Calculated properties

Ta3ReS6Se2 (space group Imm2, no. 44), biaxially strained by +3% in the (010) plane, cell otherwise fixed; r2SCAN+D3(BJ); mean nearest-neighbor separation: 2.476 Å; shortest bond length from Ta to its first coordination sphere: 2.467 Å; maximum first-shell bond length around tantalum: 2.598 Å
RbKH2S2O6 (space group P1, no. 1), +3% strain along the [001] axis, no transverse cell relaxation; HSE06; calculated minimum direct band gap: 6.489 eV; strain-induced change in total energy: 0.420 meV/atom; uniaxial normal stress (compression negative): 0.680 GPa
Cs2HfF6 (space group Fm-3m, no. 225); B1WC; calculated bandgap energy: 9.3 eV
ZrPdSi (space group Pnma, no. 62); HSE06; calculated bandgap energy: 0.0 eV
Y2Pd3ZnSi4 (space group P-4m2); LDA; atomic volume: 16 A^3/atom
MgTaVO6 (space group Cm, no. 8); r²SCAN; ΔHf: -2.9 eV/atom
A15 V3Ga; GGA-PBEsol; N(E) within ~0.2 eV of EF: 1.829 states/eV per atom
IrCu5 (space group P4/mmm); HSE06; N(E) within ~0.2 eV of EF: 0.416 states/eV per atom
Tl2PBi (space group I-42d); SCAN+rVV10 (remark: doubtful: it includes the strain energy of another functional's geometry); ΔHf: 0.2 eV/atom
Sr2NiSi3 (space group P-62m, no. 189); PET-OMat-S (machine-learned potential) (remark: without LO-TO splitting); maximum zone-center phonon frequency (no LO-TO splitting): 449 1/cm
K3MoS4 (space group I-43m, no. 217); GGA-PBEsol; atomic volume: 28 A^3/atom
PtAu4In (space group P-6m2, no. 187); GGA-PBEsol; calculated bandgap energy: 0.0 eV